crystal; symmetry; system; functional; average volume per atom [Å^3/atom]
strontium telluride (Sr₄Te₃); #166; at 2 GPa; PET-OMat-S+D3(BJ) (machine-learned potential); 37.1
Sb₂S₂Se; #166; -0.75% biaxial strain in the (0001) plane; rVV10; 26.0